Computed values

compound  space group  case  theory  remark  ionization energy [eV]  experiment
Si2CSn(100) surface  Fmm2  5.5 Å film  LDA  -  5.01  -
CdZn2SSe2(100) surface  I-4m2  6.0 Å film  r2SCAN+D4  -  5.78  -
Cs3ReO4  I-42m  (100) surface, 6.7 Å film  HSE06  -  3.36  -
GeSi2(110) surface  I4_1/amd  9.6 Å film, hydrogen-capped  r2SCAN  -  5.11  -
Rb2AgBiCl6  I4/m  (100) surface, 7.3 Å film  SG4  -  6.21  -
pyrite-type sodium superoxide(001) surface  -  10.9 Å film  r2SCAN  -  4.26  -
MoSSe  Pnnm  sheet, 2 layers  r2SCAN+D3(BJ)  -  5.43  -
RbNaHg2Br6(11-20) surface  R-3  14.2 Å film  vdW-DF2  doubtful: the cells may differ in a second way, such as a distortion that only some of them made, so their differences needn't come from the stated change  7.07  -
W2S3Te  C2/m  sheet, 1 layer  BEEF-vdW  doubtful  6.12  -
germanium(II) oxide (GeO)  Pmn2_1  2D form, 4 layers  TASK  -  5.17  -
VNbO4(001) surface  C2/m  6.2 Å film  r2SCAN  -  4.27  -
TiPtO4(110) surface  I4_1md  13.8 Å film  vdW-DF2  -  7.17  -
silicon (Si)  C2/m  (010) slab, 7.7 Å film, hydrogen-capped  rVV10  -  5.50  -
Na3VBr6(100) surface  C2  6.7 Å film  r2SCAN+D3(BJ)  doubtful: the cells may differ in a second way, such as a distortion that only some of them made, so their differences needn't come from the stated change  6.05  -
Hf2Zr3Se7Te3  Cm  2D form, 2 layers  HSE06+D3(BJ)  -  5.26  -
dicopper oxide (Cu2O)  Cmcm  (100) slab, 7.4 Å film  r2SCAN  -  5.38  Cu2O (Pn-3m): ionisation energy 5.15 eV (photoemission threshold)
Al2GeO5  Cmcm  (001) surface, 9.4 Å film  PBEsol  -  8.18  -
CrAsTe(100) surface  Pca2_1  12.6 Å film  SCAN+rVV10  -  5.10  -
Ca2ZrSnS6(010) surface  P2_1/c  3.5 Å film  r2SCAN  -  5.59  -
manganese(II) carbonate (MnCO3)  P2/c  (010) slab, 14.3 Å film  vdW-DF-C09  not the ground state  5.14  -
cadmium(II) sulfide (CdS)  R3m  (11-20) slab, 6.2 Å film  r2SCAN  -  6.21  CdS (P63mc): ionisation energy 7.21 eV
Sc6ReO12  R-3  (10-11) surface, 11.7 Å film  vdW-DF-cx  -  4.42  -
Cs2Pb2STe2(010) surface  C2/m  10.5 Å film  GAM  -  3.44  -
CaMg2PBi(11-20) surface  P3m1  6.7 Å film  HISS  -  4.80  -